First-principles data

rhombohedral Sn<sub>5</sub>Se<sub>4</sub>Te in R-3m | HSE06 | atomic volume 28 Å^3/atom
YAuOS in Cmme | MACE-MPA-0+D3(BJ) (machine-learned potential) | E<sub>form</sub> -2.1 eV per atom
BaAuNiAs2 in I-4m2 | AM05 | atomic volume 21 Å^3/atom
trigonal Sn<sub>2</sub>GeSi<sub>9</sub> in P3m1 | SevenNet-l3i5 (machine-learned potential) | atomic volume 23 Å^3/atom
trigonal TlGeGaF<sub>6</sub> in P3 | PBEsol | arithmetic mean of the Voigt and Reuss shear moduli 9.30 GPa | VRH-averaged elastic modulus E 24.28 GPa | C11 53.14 GPa | C12 36.93 GPa | C13 9.15 GPa
orthorhombic IrAsTe in Pmn2<sub>1</sub>, +2% (100) biaxial strain | r2SCAN | minimum optical phonon frequency ω<sub>min</sub> at the Γ point (imaginary modes negative) 97.39 1/cm
rhombohedral AlGaN<sub>2</sub> in R3m | HSE06 | atomic volume 11 Å^3/atom
trigonal MgHg<sub>7</sub>SSe<sub>7</sub> in P3m1 | r2SCAN (remark: doubtful: two programs disagree under PBEsol) | c lattice constant 28.29 angstrom